DFT results

slab model of the orthorhombic Pca21 ZrO2 (001) surface (free-standing, 2 cation layers), polar axis [001], clean surfaces, cell relaxed in plane, unrelaxed areas, surfaces named by the polarization before relaxation / PBEsol on r²SCAN+rVV10 geometries (remark: not checked against measurements; the film left that phase as it relaxed, and what it became depends on the search) / excess energy per surface area (mean of both faces, relative to the crystal): 0.705 J/m² / energy relative to the bulk monoclinic (P21/c) phase: 639.5 meV per cation / vacuum level at the polarization's positive face minus that at its negative face: 0.00 eV
slab model of the orthorhombic Pca21 Hf0.5Zr0.5O2 (011) surface (free-standing, 8 cation layers), polar axis along c, alternating Hf/Zr layers, substitution of 2 F for one O, 1 per face per 37 Å² cell, face polarity labels taken from the as-cut slab / one-shot HSE06 on r²SCAN+rVV10 orbitals and geometries (remark: not checked against measurements; the film left that phase as it relaxed, and what it became depends on the search) / excess energy per surface area (mean of both faces, relative to the crystal and free HF and H2O at 0 K): 0.359 J/m² / energy relative to the bulk monoclinic (P21/c) phase and free HF and H2O at 0 K: 171.0 meV per cation
a free-standing (001) film of 6 cation layers cut from polar orthorhombic (Pca21) HfO2, polar axis c, with 2 HF taken up on each face per 26 Å² cell, faces named by its polarization as cut / HSE06 on r²SCAN+rVV10 geometries (remark: not checked against measurements; the film left that phase as it relaxed, and what it became depends on the search) / excess energy per surface area (mean of both faces, relative to the crystal and free HF at 0 K): -1.057 J/m² / energy relative to the bulk monoclinic (P21/c) phase and free HF at 0 K: -215.7 meV per cation